Q: What does RPBE ΔSCF on r2SCAN+rVV10 geometries give for a surface Ru atom (bonded to 6 Al and 4 Ru, and to S of the adsorbate; 0.1 Å above the adsorbate-free surface's top heavy atom; one of 2 alike) beside intact adsorbed BuSH on bare, unpassivated (110) RuAl (θ = 1.00 nm⁻²) (remark: its lab check passed, but had no case like this; its calibration, in a metal, may not carry over; at best metastable, as a reacted form is lower)?
A: The Fermi-referenced Ru 3d5/2 XPS binding energy calibrated to a single measured peak is 278.91 eV.

Task: estimate the RPBE ΔSCF on r2SCAN+rVV10 geometries result for a surface Ru atom (bonded to 9 Ru, and to Mo of the adsorbate; level with the adsorbate-free surface's top heavy atom; one of 2 alike) beside intact adsorbed Mo(C6H6)2 on adsorbate-free Ru (0001) facet (θ = 0.99 nm⁻²) (remark: its lab check passed, but had no case like this; partly dissociated, with a bond stretched by over 18%; at best metastable, as a reacted form is lower).
Answer: Fermi-referenced Ru 3d5/2 XPS binding energy calibrated to a single measured peak 279.69 eV and ΔBE(Ru 3d5/2) vs. the substrate peak -0.31 eV